DFT results

compound & space group & system & functional & remark & result \\
\hline
diamond cubic Si & Fd-3m & Se on Si's site next to interstitial N, charge +1, Cs symmetry, local vibrational mode: the highest of 3 & HSE06 at r²SCAN's lattice & - & harmonic vibrational frequency (64-site supercell, single k-point) 1061 1/cm \\
α-cristobalite SiO2(101) with 4.9 NH2 per nm² & - & band of the bend of NH bonded to two Si (one mode per cell) at the reacting site after the step N-H* + SiMe3(NMe2) → N-SiMe3* + HNMe2, 1.6 nm² cell & rev-vdW-DF2 & such values missed their lab check in r2SCAN+rVV10; one of several forms of this termination; the product may have lower forms & ν̃_harm 1196 1/cm \\